Pb₃Cu₈ZnO₈ (C2, monoclinic) by r2SCAN+U → ΔE_f -0.9 eV atom⁻¹
Ca₂YFe₃O₉ (P2₁/c, monoclinic) by r2SCAN+U → shear modulus of elasticity 87 GPa, elastic modulus (E) 225 GPa
GaSi2Se (P-3m1) by hybrid DFT (HSE06) → theoretical minimum direct energy gap 1.58 eV
TlBiPo₂ (R3̄m, rhombohedral) by r2SCAN+rVV10 → density ρ 9.43 g cm⁻³, formation energy with respect to competing phases -11 meV atom⁻¹, crystal binding energy relative to isolated atoms 2.67 eV atom⁻¹
K₂Pd₃Te₄ (Fddd, orthorhombic), temperature: 300 by Boltzmann equation in the hybrid HSE06 → mean phonon thermal conductivity at 300 K from Boltzmann transport with the HSE06 hybrid functional 0.36 W/mK, lattice contribution to the thermal conductivity at 300 K, minimized over direction (Boltzmann equation, HSE06 hybrid functional) 0.18 W/mK, ratio of maximum to minimum directional lattice thermal conductivity at 300 K from the Boltzmann transport equation with HSE06 2.65, phonon ⟨Γ/ω⟩ at 300 K (HSE06, BTE) 7.40 %, relative coherence contribution to the lattice thermal conductivity at 300 K (BTE, HSE06) 26.00 %
Cs₂TlAsTe₃ (P2₁3, cubic) by r2SCAN+rVV10 → total magnetic moment per atom 0.0 μB/atom
TcIrSi₃ (Pna2₁, orthorhombic) by DFT (r2SCAN) → total magnetic moment per atom 0.0 μB/atom
B₅CN₄(112̄0) slab (R3m, rhombohedral) by DFT (r2SCAN) → workfunction 5.1 eV